First-principles data

We ran rev-vdW-DF2 on protonation of adsorbed acac by CH<sub>3</sub>CH<sub>2</sub>OH* to form Hacac* and CH<sub>3</sub>CH<sub>2</sub>O* on Ni(111) (Hacac: acetylacetone (enol), acac: acetylacetonate) and found that its TS O···H distance (bond cleavage) is 1.19 angstrom, its forming O-H bond distance at the TS is 1.21 angstrom, its imaginary frequency of the transition state (magnitude, rigid slab) is 469 cm-1, its net atomic Bader charges summed over the adsorbate in the transition state is -1.03 e and its ZPE correction to the forward barrier is -0.12 eV.
We ran rev-vdW-DF2 on the reaction CH3CHOH* → CH3CHO* + H* on W(110) and found that its TS O···H distance (bond cleavage) is 1.27 angstrom, its imaginary frequency of the transition state (magnitude, rigid slab) is 1369 cm-1, its net atomic Bader charges summed over the adsorbate in the transition state is -0.75 e and its ZPE correction to the forward barrier is -0.20 eV.